First-principles data

Compound  Symmetry  Case  Functional  Remark  Result
PdSe2  Pa-3  Ag substituting for Pd, 1 in 8  PBE  -  density of electronic states g(E) within roughly 0.4 eV on either side of the Fermi level 0.558 states/eV per atom
Ti2TaNbO8  Immm, orthorhombic  -  PBEsol  doubtful  density of electronic states g(E) within roughly 0.4 eV on either side of the Fermi level 0.475 states/eV per atom; degree of spin polarisation around EF 23.46 %